Computed values

NiZn11Ga2 (#12) was studied in DFT (r2SCAN), where its magnetic moment per atom equals 0.00 Bohr magnetons per atom.

NbMn2Sb3 (#193) was studied in DFT (r2SCAN), where its magnetic moment per atom equals 1.36 Bohr magnetons per atom.

Within DFT (r2SCAN), FeCoP (P-62m) (remark: the magnetic order is undecided) is found to have a magnetic moment per atom of 0.74 Bohr magnetons per atom.

Within DFT (r2SCAN), BaCaThO4 (#36) is found to have a magnetic moment per atom of 0.00 Bohr magnetons per atom.